With DFT-r2SCAN, we obtain for Li2MgSiS4 [I-42m] a magnetic moment of 0.00 μB/atom.
Calculations on CsPd2H [Fd-3m] with DFT-PBEsol yield a magnetic moment of 0.00 μB/atom.